N2O on CH3-terminated Si(111), all top-layer Si dangling bonds capped by CH3, coverage 0.87 per nm², reacted: CH3N2O (with CH3 from the surface, on Si) by HSE06-D3//r²SCAN+rVV10 (remark: not checked against measurements; other products may be lower) → reactive adsorption energy from the gas (negative if exothermic) -0.37 eV